Computed values

gaseous Fe(hfac)3, hfac: hexafluoroacetylacetonato / ωB97M(2)//PBE0-D3(BJ) (remark: a ground state's spin is unsure) / energy of the doublet relative to the sextet: -22.9 kJ/mol / energy of the quartet relative to the sextet: 41.8 kJ/mol
gaseous Fe(iPr-amd)3, iPr-amd: N,N'-diisopropylacetamidinato / r2SCAN-D4//PBE0-D3(BJ) (remark: a ground state's spin is unsure) / energy of the doublet relative to the sextet: 14.6 kJ/mol / energy of the quartet relative to the sextet: 51.8 kJ/mol
gaseous Fe(iPr-fmd)3, iPr-fmd: N,N'-diisopropylformamidinato / ωB97M(2)//PBE0-D3(BJ) (remark: a ground state's spin is unsure) / energy of the doublet relative to the sextet: -39.8 kJ/mol / energy of the quartet relative to the sextet: 31.3 kJ/mol